Computed values

TmVO₄ (thulium orthovanadate) (space group I4₁/amd) (temperature: 300) was studied in r²SCAN+U, where its lattice thermal conductivity along c at 300 K by the Boltzmann equation in r2SCAN+U equals 8.38 W/(m K).
TiGe₂O₆ (space group P4₂/mnm) (temperature: 300) was studied in r²SCAN+U, where its lattice thermal conductivity along c at 300 K by the Boltzmann equation in r2SCAN+U equals 22.96 W/(m K).
Within r²SCAN+U, Mg3WO6 (space group R-3) (temperature: 300) is found to have a lattice thermal conductivity along c at 300 K by the Boltzmann equation in r2SCAN+U of 3.43 W/(m K).
Within r²SCAN+U, Mg₂TiO₄ (dimagnesium titanate) (space group P4₁22) (temperature: 300) is found to have a lattice thermal conductivity along c at 300 K by the Boltzmann equation in r2SCAN+U of 14.58 W/(m K).
Within r²SCAN+U, wakefieldite (yttrium vanadate) (temperature: 300) is found to have a lattice thermal conductivity along c at 300 K by the Boltzmann equation in r2SCAN+U of 11.54 W/(m K). When it is measured, the thermal conductivity is 9.5 W/(m K) (single crystal, along c, undoped, approximate literature average).
Within r²SCAN+U, LiCuV2O6 (space group R3) (temperature: 300) is found to have a lattice thermal conductivity along c at 300 K by the Boltzmann equation in r2SCAN+U of 2.34 W/(m K).
Within r²SCAN+U, NaTi(HPO₄)(PO₄) (space group Pc) (temperature: 300) is found to have a lattice thermal conductivity along c at 300 K by the Boltzmann equation in r2SCAN+U of 2.18 W/(m K).
M'-type lutetium orthotantalate (temperature: 300) was studied in r²SCAN+U, where its lattice thermal conductivity along c at 300 K by the Boltzmann equation in r2SCAN+U equals 5.80 W/(m K).